DFT results

Crystal  Symmetry  Case  Functional  Remark  γ_surf [J m⁻²]
Ti5Ta  #189  (10-10) face, 17.4 Å thin film  HSE06  doubtful: it includes the strain energy of another functional's geometry  2.0
Y3AsS2  #164  (11-20) face, 7.9 Å thin film  PBEsol  -  1.3
UTcC2  #62  (001) face, 16.4 Å thin film  MACE-MPA-0 (machine-learned potential)  -  2.2
RbAgO2  #63  (100) face, 7.0 Å thin film  LDA  doubtful: it includes the strain energy of another functional's geometry  0.3